Q: What does optB88-vdW//rev-vdW-DF2 give for an adlayer of atomic Zr on Al-terminated D023-ZrAl3(110) (1.47 nm² cell) (remark: not checked against measurements; lies above a mixture of thinner and denser layers in rev-vdW-DF2)?
A: The average formation energy per adsorbate at a coverage of 2.7 nm⁻², relative to bulk Zr is 0.41 eV, the average formation energy per adsorbate at a coverage of 4.1 nm⁻², relative to bulk Zr is 0.30 eV, the average formation energy per adsorbate at a coverage of 5.4 nm⁻², relative to bulk Zr is 0.27 eV, the average formation energy per adsorbate at a coverage of 6.8 nm⁻², relative to bulk Zr is 0.25 eV and the average formation energy per adsorbate at a coverage of 8.2 nm⁻², relative to bulk Zr is 0.17 eV.